the reaction CH2NH* → CHNH* + H* on Mo(110) | RPBE//rev-vdW-DF2 | activation barrier from the adsorbed reactant 0.41 eV | energy of the transition state relative to the gas-phase reactant -1.36 eV